At the DFT-PBEsol level, I substituting for Te in La3Te4 (I-43d) (1 in 16) shows a N(E) within ~0.4 eV of E_F of 0.778 states/eV per atom. At the DFT-PBEsol level, LaRh2NiB (P2/m) shows a N(E) within ~0.4 eV of E_F of 0.229 states/eV per atom. At the DFT (r2SCAN) level, CaSc2Zn9 (C2/m) shows a N(E) within ~0.4 eV of E_F of 0.525 states/eV per atom. According to DFT (r2SCAN), neutral oxygen in an interstitial position (O_{i}) in Ir4Zn3Si (I4/mmm) (supercell size: 32 atoms) has a N(E) within ~0.4 eV of E_F of 0.295 states/eV per atom. According to MS0, Nb12InSb3 (Pmmm) has a N(E) within ~0.4 eV of E_F of 0.928 states/eV per atom. According to HSE12, Nb7AlB6 (P-1) (close pair) has a N(E) within ~0.4 eV of E_F of 0.200 states/eV per atom. According to rev-vdW-DF2, substitutional antimony on the chromium site (Sb_{Cr}) in WCr4Ga (F-43m) (site fraction 1/16) has a N(E) within ~0.4 eV of E_F of 0.724 states/eV per atom. According to r2SCAN+SOC, substitutional platinum on the vanadium site (Pt_{V}) in A15 V3Ir (site fraction 1/24) has a N(E) within ~0.4 eV of E_F of 0.778 states/eV per atom. According to DFT-PBEsol, Ti2W (P-3m1) has a N(E) within ~0.4 eV of E_F of 1.371 states/eV per atom. According to HSE12s, a neutral Ag vacancy in AuAg2Sn (P4/mmm) (32-atom cell) has a N(E) within ~0.4 eV of E_F of 0.281 states/eV per atom. At the GFN1-xTB (tight binding) level, SnGe2Si5 (P3m1) shows a N(E) within ~0.4 eV of E_F of 0.162 states/eV per atom. According to v2-sregTM, ZrCoSi (Pnma) has a N(E) within ~0.4 eV of E_F of 0.693 states/eV per atom. According to DFT-PBEsol, substitutional platinum on the copper site (Pt_{Cu}) in ScAgCuIn (F-43m) (site fraction 1/8) has a N(E) within ~0.4 eV of E_F of 0.407 states/eV per atom. At the DFT (r2SCAN) level, SrLa4 (I4/mmm) shows a N(E) within ~0.4 eV of E_F of 1.510 states/eV per atom. According to vdW-DF3-opt2, Hf3C2Si (P63/mmc) has a N(E) within ~0.4 eV of E_F of 0.269 states/eV per atom. At the DFT (r2SCAN) level, Pt11Al5 (P2/m) shows a N(E) within ~0.4 eV of E_F of 0.340 states/eV per atom. According to DFT-PBEsol, substitutional chlorine on the nitrogen site (Cl_{N}) in marcasite-type ruthenium dinitride (site fraction 1/16) has a N(E) within ~0.4 eV of E_F of 0.414 states/eV per atom. At the DFT (LDA) level, a neutral yttrium-on-lanthanum antisite (Y_{La}) (next to 8 La and 4 Y) in MgLa2Y (P4mm) (supercell size: 32 atoms) shows a N(E) within ~0.4 eV of E_F of 1.352 states/eV per atom. According to DFT (LDA), substitutional cadmium on the zinc site (Cd_{Zn}) in Mg5AgZn2 (I4/mcm) (25% Cd substitution) has a N(E) within ~0.4 eV of E_F of 0.339 states/eV per atom. At the DFT (r2SCAN) level, a neutral zinc-on-gold antisite (Zn_{Au}) in Ni2AuZn (P4/mmm) (supercell size: 32 atoms) shows a N(E) within ~0.4 eV of E_F of 0.750 states/eV per atom, a DOS spin polarization near E_F of -47.69 %, a net μ_spin per cell of 4.58 μB and a maximum site-projected spin moment of 0.348 μB. At the r2SCAN+rVV10 level, Ti12Al6C5N (P-31m) shows a N(E) within ~0.4 eV of E_F of 0.380 states/eV per atom. According to DFT-PBEsol, Cu substituting for Au (site 2 of 3) in V2Au3 (P4/nmm) (1 in 24) (remark: not the ground state) has a N(E) within ~0.4 eV of E_F of 0.985 states/eV per atom, a DOS spin polarization near E_F of 31.84 %, a net μ_spin per cell of 15.17 μB and a maximum site-projected spin moment of 1.559 μB. At the DFT (LDA) level, ScPd2Cu (Fmmm) shows a N(E) within ~0.4 eV of E_F of 0.333 states/eV per atom. At the EV93 level, Sc4IrPt2Zn (R-3m) shows a N(E) within ~0.4 eV of E_F of 0.575 states/eV per atom. At the r2SCAN+rVV10 level, neutral oxygen in an interstitial position (O_{i}) in TaNi6Ga (P-6m2) (supercell size: 24 atoms) shows a N(E) within ~0.4 eV of E_F of 0.541 states/eV per atom. At the DFT (r2SCAN) level, L21 FeCo2In shows a N(E) within ~0.4 eV of E_F of 0.670 states/eV per atom, a DOS spin polarization near E_F of -45.81 % and a maximum site-projected spin moment of 3.029 μB. According to DFT (r2SCAN), a neutral aluminum vacancy (V_{Al}) (site 2 of 2) in dhcp aluminum (supercell size: 36 atoms) (remark: doubtful) has a N(E) within ~0.4 eV of E_F of 0.350 states/eV per atom. At the rMS-RPBEl level, Sn substituting for Ga in TiRhPdGa (I-4m2) (1 in 8) shows a N(E) within ~0.4 eV of E_F of 0.573 states/eV per atom. According to DFT-PBEsol, Cs2NaWF6 (Fm-3m) (remark: doubtful: the average over energy may be far from the value at the Fermi level itself, and can even change the other way) has a N(E) within ~0.4 eV of E_F of 0.835 states/eV per atom. According to PBEsol+SOC, Y2Cr3Al (R-3m) has a N(E) within ~0.4 eV of E_F of 1.368 states/eV per atom. According to hybrid DFT (HSE06), a neutral scandium-on-zirconium antisite (Sc_{Zr}) (next to 12 Zn and 4 Zr) in ScZr3Zn8 (P3m1) (supercell size: 36 atoms) has a N(E) within ~0.4 eV of E_F of 0.703 states/eV per atom. According to DFT (r2SCAN), Cu substituting for Ag in Au3Ag (Cmmm) (1 in 8) has a N(E) within ~0.4 eV of E_F of 0.255 states/eV per atom.